Crystal & Space group & Method & Computed DD-RSH-CAM direct–fundamental gap difference E$_g$,dir − E$_g$ [eV] \\
\hline
Ga2O3 & Fddd & DD-RSH-CAM with spin-orbit coupling & 0.00 \\
magnesium selenide & I4/mcm & DD-RSH-CAM with spin-orbit coupling & 0.16 \\